DFT results

the reaction Ru(acac)2(CO)2* + O* → Ru(acac)(CO)2* + CH3C(O)2CHC(CH3)O* on Ru(10-15), acac: acetylacetonate | RPBE//rev-vdW-DF2 (remark: the barrier may be far too high, as the path may not begin at the reactant's lowest pose; DFT didn't follow the whole path) | E_act vs. separately adsorbed reactants: 2.36 eV
the reaction SiCl* + H* → HCl* + Si* on Co/Si-terminated CoSi2(110) | optB88-vdW//rev-vdW-DF2 (remark: the same calculation in rev-vdW-DF2 missed its lab check) | E_act vs. separately adsorbed reactants: 1.94 eV